DFT results

* orthorhombic molybdic anhydride(001) surface [P2₁2₁2₁]: the study of adsorption in HSE06 (starting from r2SCAN's structures) energy of hydrogen adsorption with the Heyd–Scuseria–Ernzerhof (HSE06) functional -1.04 eV